First-principles data

At the DFT (PBEsol) level, CoZn (Pm-3m) shows an electronic DOS in a window of about ±0.2 eV centered on the Fermi energy of 1.433 states/eV per atom, a Fermi-surface average of vF of 2.113 10⁵ m/s, a near-EF spin polarization of -82.07 %, a modulus of rigidity (Hill average) of 71.67 GPa, a modulus of elasticity (Hill average) of 190.7 GPa and a C11 of 217.6 GPa.
At the rSCAN level, hexagonal TaAl2 (P6/mmm) shows an electronic DOS in a window of about ±0.2 eV centered on the Fermi energy of 0.685 states/eV per atom and a Fermi-surface average of vF of 3.735 10⁵ m/s.
At the DFT-LDA level, tetragonal NbTi3 (I4/mmm) shows an electronic DOS in a window of about ±0.2 eV centered on the Fermi energy of 1.619 states/eV per atom and a Fermi-surface average of vF of 2.360 10⁵ m/s.
According to r²SCAN+D3(BJ), monoclinic ordered Hf0.5Ti0.5Te2 (P2/m) has an electronic DOS in a window of about ±0.2 eV centered on the Fermi energy of 0.323 states/eV per atom.
At the DFT-LDA level, BaIr2O6 (P-31m) shows an electronic DOS in a window of about ±0.2 eV centered on the Fermi energy of 0.666 states/eV per atom.
According to DFT (PBEsol), trigonal Zr3SSeTe4 (P3m1) (+2% (0001) biaxial strain, out-of-plane dimension fixed) has an electronic DOS in a window of about ±0.2 eV centered on the Fermi energy of 0.165 states/eV per atom.
According to LDA+U+SOC, Eu4SSe2Te (Cmmm) has an electronic DOS in a window of about ±0.2 eV centered on the Fermi energy of 0.057 states/eV per atom, a largest single-site spin moment (m_max) of 6.697 Bohr magnetons and a max. abs. orbital moment on a single atom of 0.028 Bohr magnetons.
At the HSE06 hybrid DFT level, EuGe2-type barium silicide shows an electronic DOS in a window of about ±0.2 eV centered on the Fermi energy of 0.225 states/eV per atom and a Fermi-surface average of vF of 6.258 10⁵ m/s.
According to vdW-DF-cx, trigonal Ba2Zn3 (P-3m1) has an electronic DOS in a window of about ±0.2 eV centered on the Fermi energy of 0.789 states/eV per atom.
At the r2SCAN meta-GGA level, rhombohedral V6Mo (R-3) shows an electronic DOS in a window of about ±0.2 eV centered on the Fermi energy of 1.382 states/eV per atom.
At the optB88-vdW level, cubic ZrIr2Zn (Fm-3m) (cell parameters taken from ZrCu2Zn) shows an electronic DOS in a window of about ±0.2 eV centered on the Fermi energy of 0.129 states/eV per atom.
According to r2SCAN meta-GGA, rhombohedral ordered Sr0.5Ca0.5Br (R-3m) ([1-100] axis strained uniaxially by +3%) has an electronic DOS in a window of about ±0.2 eV centered on the Fermi energy of 0.574 states/eV per atom, a Fermi-surface average of vF of 3.135 10⁵ m/s, a strain-induced change in total energy of 1.708 meV per atom and a σ (uniaxial, tension positive) of 0.438 GPa.